Simulation summary

1. hydroxylated (001) surface of anatase TiO₂ with 4.7 terminal OH groups per nm², surface O atom (bonded to Ti, and to Si of the adsorbate; accepting an H bond from O; 0.1 Å above the adsorbate-free surface's top heavy atom) beside the adsorbed product of the step O-H* + SiH(NMe2)3 → O-SiH(NMe2)2* + HNMe2, coverage 0.78 per nm²: r²SCAN+rVV10 (remark: the real surface's full reconstruction is left out; the product may have lower forms) O–Ti bond length 1.86 angstrom, O(surface)-Si(adsorbate) bond distance 1.64 angstrom, r(H···A) as hydrogen-bond acceptor from O–H 1.66 angstrom
2. Mo (Im-3m), Ru-C pair (Ru on Mo's site and interstitial C), 108-site supercell: r2SCAN (remark: not checked against measurements; only an order of magnitude, with no vibrational entropy) log₁₀ K_eq for the pairing reaction X + Y ⇌ XY at 100 °C (dilute limit, concentrations normalized per host atom) 6.8, log₁₀ K_eq for the pairing reaction X + Y ⇌ XY at 400 °C (dilute limit, concentrations normalized per host atom) 3.9
3. RuTi (Pm-3m), La migration by the vacancy mechanism, starting from La on Ru's site and a vacancy of Ru, whose lowest pair has La moved to Ti's site: PBEsol on r²SCAN geometries (remark: not checked against measurements; a structure wasn't relaxed in its final electronic state; an upper bound; activation energies built on it missed their lab check) 3D migration barrier 4.57 eV, energy of the highest solute–vacancy exchange transition state above the lowest-energy solute–vacancy pair 2.54 eV
4. ferroelectric lithium metaniobate (#161), point defect Ag_Nb, in the growth that favours it most, with chemical potentials relative to the elements of 0 eV for Ag and -7.72 eV for Nb: r²SCAN with HSE06 band edges (remark: an unsure finite-size correction; not checked against measurements) energy of formation for net charge +6 with the electron chemical potential at the VBM -0.13 eV
5. amorphous In-Ga-O with In:Ga = 1:1, Ga atom (neighbours O at 1.83, 1.83, 1.85 and 1.85 Å; nearest metal Ga at 3.09 Å), defect-free, quenched sample 5: r2SCAN (remark: not checked against measurements; a learned potential made the glass) initial-state Ga 1s core-level binding energy shift relative to the Ga average in the defect-free film -0.10 eV
6. bare GaAs(001)-c(4×4)α, reaction CCl4(g) → CCl3* + Cl* (dissociative adsorption; CCl3 goes to the As atom and Cl to the Ga atom) at the two atoms of one dimer (bare Ga and bare As), the dimer is the middle one of its block, 1.28 nm² cell: RPBE//r²SCAN+rVV10 (remark: not checked against measurements) reactant adsorption energy (negative if bound) 0.26 eV, E(product) − E(separated reactants) -0.78 eV
7. lanthanum interstitial in amorphous Y₂Si₂O₇, charge +2, mean over cells' lowest sites: r2SCAN (remark: this method missed its lab check; a learned potential made the glass; charge or spin leaves the guest in some cells) shortest La–X distance (X = any atom) 2.31 angstrom
8. amorphous In-Zn-O with In:Zn = 1:2, Zn atom (bonded to 4 O; 2.45 Å from the defect) at interstitial H (charge -1; as a hydroxyl; nearest metals In at 2.4 Å, Zn at 2.5 Å, Zn at 2.5 Å, In at 2.6 Å and Zn at 3.4 Å): r2SCAN (remark: not checked against measurements; a learned potential made the glass; it may ionize in a larger cell; metals trap two of the electrons, and in HSE06 such forms are almost never as stable as charge +1; without the cell's charged background, about 0.2 eV higher per unit of positive charge; with the core hole its sign may differ) initial-state Zn 1s core-level binding energy shift relative to the Zn average in the defect-free film 0.04 eV, change in the atom's initial-state Zn 1s binding energy on introducing the defect -0.10 eV
9. freestanding ZrO₂ membrane with (001) faces and 6 cation layers, derived from the monoclinic P21/c polymorph, 2×1 cell, bare, doped with 1 Be for Zr and 1 O vacancy per 54 Å² cell, dopants in the outermost cation layer: PBEsol on r²SCAN+rVV10 geometries (remark: the same calculation in r2SCAN+rVV10 missed its lab check; the doped film is only metastable with the dopants in the middle) Be segregation energy relative to the film center, negative when favorable -1.695 eV per Be
10. interface diffusion of Zr along the Cu(111)‖3C-SiC(111) coincidence interface (Si-terminated 3C-SiC), matched at 13:9 surface cells, rotated by 13.9°, SiC strained by -1.4% and -1.4%: r2SCAN (remark: this method missed its lab check; an idealized interface; may depend on the cell's width) excess energy of the Zr_Cu–V_Cu defect complex over the most favorable Zr state there 0.59 eV
11. O₂ adsorbed on Ru(0001) already carrying 5.9 CH₃ adsorbates per square nanometre, 1.02 nm² cell: RPBE//rev-vdW-DF2 (remark: the same calculation in rev-vdW-DF2 missed its lab check on clean surfaces; an adsorbed state may be short-lived) adsorption energy ΔE_ads (exothermic negative) -1.59 eV
12. the aqueous cleavage of the Si-Si bond of SiF2-Si on an edge of a ten-atom cage cut from silicon and capped with H, as on a (100) face (a cluster model of silicon) by acid hydrolysis with H3O⁺, 3 further explicit waters, etchant at 1 mol/L, associative path: ωB97M-V/SMD//B3LYP-D4 (remark: this method missed its lab check; probably too high, as the hydronium must stay beside the bond) free energy of the pre-reaction complex with respect to the isolated reactants at 25 °C 38.9 kJ/mol, ΔG for forming the first intermediate, an adduct, from the separate reactants at 25 °C 66.4 kJ/mol, ΔG(IM2) relative to isolated reactants (adduct, T = 25 °C) 84.1 kJ/mol, Gibbs free energy of intermediate 3 (bond cleaved, new group on the central atom) relative to the separated reactants at 25 °C 120.2 kJ/mol, Gibbs free energy change from the separated reactants to the product complex at 25 °C -49.4 kJ/mol
13. regular Si-Si bond site with fluorine added near the interface between SiO₂ and a (001)-oriented Si substrate (model 2), 1.9 Å into the Si from interface 1: HISS (remark: one site in one model; not checked against measurements) E(products) − E(reactants) for passivation by atom exchange with molecular F₂, with ε_F at silicon midgap -3.66 eV, energy of passivation by HF with elimination of 1/2 H₂ (E_F midway between the Si VBM and CBM, negative if exothermic) -0.62 eV
14. zinc blende ZnS (#216), Hᵢ–Hᵢ pair, charge 0, atom: Zn with 4 S at 2.32 to 2.34 Å, 4.4 Å from the defect: HSE06 ΔSCF on r²SCAN geometries (remark: such values missed their lab check, which had only other elements) binding-energy shift of the Zn 2p photoemission peak from its position in the defect-free material -0.03 eV
15. In-Ga-Zn oxide (amorphous, 10:1:1 metal atomic ratio), O atom (neighbours In at 2.14 Å (which has 5 O), In at 2.15 Å (5 O), In at 2.26 Å (6 O), In at 2.40 Å (5 O); 2.37 Å from the defect) at an O vacancy (charge +2; the missing O was bonded to 4 In; nearest metals In at 2.1 Å, In at 2.2 Å, In at 2.5 Å, In at 2.6 Å and Zn at 3.4 Å): r2SCAN (remark: not checked against measurements; a learned potential made the glass; without the cell's charged background, about 0.2 eV higher per unit of positive charge; with the core hole its sign may differ) initial-state O 1s core-level binding energy shift relative to the O average in the defect-free film 0.41 eV, change in the atom's initial-state O 1s binding energy on introducing the defect 0.55 eV
16. wurtzite AlN (P63mc), Na on Al's site, charge +1, spin 3/2, about C3v symmetry, nucleus: Na with 4 N at 2.19 to 2.22 Å, part of the defect, 2.19 Å from the atom with the most spin: PBEsol on HSE06 geometries (remark: the isotropic part lacks core polarization) ²³Na Fermi contact term -13.0 MHz, axial component (A∥ − A_iso)/2 of the sodium-23 hyperfine tensor -1.93 MHz
17. F penetration into NiSi(010) (Ni/Si termination), axes b < a < c, 1.7 F atoms/nm², from its most stable site up to 2.15 Å deep to that 2.15 to 4.3 Å deep: RPBE on rescaled rev-vdW-DF2 geometries (remark: not checked against measurements; metastable, as a structure with a displaced host atom lies lower; a lower route may have been missed; the saddle leads to a state with a displaced host atom; not the effective barrier, as the route passes a lower minimum that would trap the atom) saddle-point energy relative to the initial site, ZPE not included 0.68 eV
18. baddeleyite-type hafnium(IV) oxide, S_O–N_O pair, charge 0, spin 1/2, on the O site with 4 Hf at a mean 2.20 Å and the O site with 3 Hf at a mean 2.08 Å, about C1 symmetry, nucleus: O with 4 Hf at 2.14 to 2.30 Å, 5.36 Å from the atom with the most spin: DD-PBE0 on HSE06 geometries (remark: this charge is never the stable one) ¹⁷O hyperfine coupling (A_xx + A_yy + A_zz)/3 -6.40 MHz, axial component of the ¹⁷O hyperfine tensor, (A∥ − A_iso)/2 -2.11 MHz, Voronoi spin population of the atom 0.016 electrons
19. the gas-phase reaction Ru(C2H5)Cp(CO)2 + cyclo[OSiH2OSiH2OSiH2OSiH2] → Ru(OSiH2OSiH2OSiH2OSiH2CH2CH3)Cp(CO)2, second reactant: a molecular model of a siloxane ring of four Si; surface modeled: silica: transition-state theory with Eckart tunneling on ωB97M-V//ωB97X-D3(BJ) (remark: not checked against measurements) log10 per-collision reaction probability (HPL, 100 °C) -38.6, log10 per-collision reaction probability (HPL, 200 °C) -32.0, log10 per-collision reaction probability (HPL, 300 °C) -27.7, log10 per-collision reaction probability (HPL, 400 °C) -24.6
20. gaseous Mg(SiMe3)2, name: bis(trimethylsilyl)magnesium: binary-encounter-Bethe (BEB) theory on Hartree-Fock orbitals with an ωB97M-V threshold (remark: not checked against measurements) total electron-impact ionization cross section Q_ion(50 eV) 27.7 Å², total electron-impact ionization cross section Q_ion(70 eV) 28.4 Å², total electron-impact ionization cross section Q_ion(100 eV) 26.7 Å², total electron-impact ionization cross section Q_ion(200 eV) 20.3 Å², total electron-impact ionization cross section Q_ion(500 eV) 11.5 Å², total electron-impact ionization cross section Q_ion(1000 eV) 6.86 Å²
21. amorphous HfO2 on amorphous In3GaZn2O8, O vacancy with added NH (charge 0; 0.1 Å into the amorphous In3GaZn2O8 from the interface; nearest its centre are H at 0.5 Å, N at 0.5 Å and Zn at 2.0 Å) in a stack: PBEsol on HSE06 geometries (remark: atoms' shifts narrowly missed their lab check; one small model of the interface; a lower structure may be missing) change in initial-state Zn 2p binding energy caused by the defect at one atom 2.0 Å from its centre 0.00 eV, defect-induced ΔE_B(Hf 4f) (initial state, averaged over 2 atoms 2.3 Å from the defect center) -0.12 eV, change in initial-state O 1s binding energy caused by the defect at one atom 2.4 Å from its centre -0.02 eV, change in O 1s binding energy on introducing the defect (initial-state model, single atom, lower in value of 2 kinds of site 2.8 Å from the defect centre) -0.01 eV, defect-induced initial-state O 1s binding-energy shift for one atom 2.8 Å from the defect center (higher-valued of 2 site types at that distance) 0.05 eV, defect-induced O 1s core-level binding energy shift (initial-state approximation, mean of 2 atoms at 2.9 Å from the defect centre, lower-valued of 2 groups there) -0.06 eV
22. amorphous Si₂N₂O surface with 1.7 NH₂/nm², 3.4 OH/nm² and 3.4 NH/nm², etch step (*N)(*O)2Si(OH) + H2O(g) → (*O)2Si(OH)2 + *NH (H2O breaking the Si-N back bond), at the Si that starts bonded to O at 1.62, O at 1.63, O at 1.63 and N at 1.71 Å, whose 1.71 Å bond breaks, 1.18 nm² cell: r²SCAN+rVV10 (remark: not checked against measurements; its edge-sharing tetrahedra may be unusually reactive; one patch of a glass that a learned potential made; one site of one small amorphous model; the surface is metastable, as it has a lower form) energy change on forming the product from the separated reactants -0.32 eV
23. Al_Si substitutional defect at the coincidence-site interface of tetragonal-phase WSi₂(110) and Ta-terminated WC-structured TaN(0001), one solute atom per 0.71 nm², matched at 4:9 surface cells, rotated by 0.2°, TaN strained by 3.1% and 2.3%: RPBE (remark: the same calculation in r2SCAN missed its lab check; an idealized interface, with no sites tried inside the TaN; the conductor would break within itself first) ΔW_sep per solute atom (Rice-Wang), solute on the TaN fracture surface, negative for embrittlement 0.86 eV
24. polar orthorhombic (Pca21) ZrO2 with Eu on 6.25% of the cation sites and compensating vacancies on 1.56% of the O sites, stress-free, one quasi-random Zr30Eu2O63 cell: r²SCAN+rVV10 average Born effective charge of Eu 4.08 e, average Born effective charge of Zr 5.35 e, average Born effective charge of O -2.68 e
25. pristine palladium (111) substrate, adsorbed product of the step SiH4 → SiH3* + H*, coverage 0.95 per nm²: r²SCAN on r²SCAN+rVV10 geometries (remark: the product may have lower forms) work function after adsorption 5.04 eV
26. elemental silicon (Si), Hᵢ–Pd_Si pair, in its lowest form at each charge: DD-r²SCAN (+1/0) charge transition level above the VBM 0.42 eV, pressure coefficient of the energy separation from the VBM up to the (+1/0) level 0 meV/GPa, pressure coefficient of E_C − ε(+1/0) -17 meV/GPa
27. 4H-SiC(0001) fully terminated with F, one per surface Si atom, etch step (*C)3SiF + F(g) → (*C)2SiF2 + *C• (F• breaking the Si-C back bond, from the Si side), 0.98 nm² cell: RPBE//r²SCAN+rVV10 (remark: r2SCAN+rVV10 missed its lab check on barriers; on the hexagonally stacked one of this polytype's two terraces; semilocal DFT tends to lower or remove radicals' barriers) activation energy from the adsorbed state 0.64 eV, transition-state energy relative to the separated reactants 0.64 eV, reverse barrier 1.42 eV
28. amorphous In-Zn-O with In:Zn = 5:1, In atom (bonded to 5 O; 3.64 Å from the defect) at an O vacancy (charge +2; the missing O was bonded to 2 In and 1 Zn; nearest metals Zn at 2.3 Å, In at 2.3 Å, In at 2.5 Å, Zn at 3.0 Å and Zn at 3.1 Å): HSE06 on r²SCAN geometries (remark: such values missed their lab check, which had only other elements; a learned potential made the glass; the sign means little, as η is near 1) C_Q (e²qQ/h) of ¹¹⁵In 160 MHz
29. the aqueous cleavage of the Ga-As bond of Ga(OH)2(H2O)-AsH2 (a cluster model of GaAs) by acetic acid, 3 further explicit waters, etchant at 1 mol/L, a path on which the metal first binds the new group: PBE0-D3(BJ)/SMD//B3LYP-D4 (remark: this method missed its lab check; the change with temperature is unreliable; the metal has fewer neighbors than in many solids, so may react far more easily than its film; the metal may hold too few waters; ωB97M-V's barriers on metals are below measured ones) log10 of the Eyring rate constant per bond (s⁻¹) at 80 °C and 1 M etchant 3.2
30. InN (P63mc) with C on 2.78% of the In sites (8.9×10²⁰ cm⁻³), periodic array of neutral dopants, at the undoped r2SCAN lattice, site symmetry m, no spin-orbit coupling: TASK on r²SCAN geometries (remark: not checked against measurements) doping shift ΔE_v of the lowest-energy component of the split VB edge -0.120 eV, spectral weight of the lowest sublevel of the split valence band edge 26 %, doping-induced shift of the second-lowest sublevel of the split valence band edge 0.022 eV, second-lowest-sublevel spectral weight of the split valence band edge E_v 42 %
31. In-Ga-Zn oxide (amorphous, 3:1:2 metal atomic ratio), O atom (of a hydroxyl; neighbours Zn at 2.11 Å (which has 4 O), In at 2.17 Å (5 O), In at 2.34 Å (6 O); H at 0.980 Å; 0.98 Å from the defect) at interstitial H (charge +1; as a hydroxyl; nearest metals Zn at 2.4 Å, In at 2.5 Å, Zn at 2.7 Å, In at 2.8 Å and Ga at 2.8 Å), 1 eV broadening, energy scale calibrated to ZnO's measured peak: r²SCAN with half a core hole (remark: not checked against measurements; a learned potential made the glass) O K-edge XAS cross section at the maximum of the sole peak 1.58 Mb
32. gas-phase ligand exchange W((CH3)3CN)2(N(CH3)2)2 + BH3 → WH((CH3)3CN)2(N(CH3)2) + BH2N(CH3)2: PW6B95-D3(BJ)//ωB97X-D3(BJ) (remark: not checked against measurements) molar reaction enthalpy Δ_rH at T = 298 K -107.3 kJ/mol